Computed values

Formula	Method	E − E_initial [eV]
Si: the Si(001) surface with 2 Sn and 2 H added, structure 906c4e	PBEsol	-3.00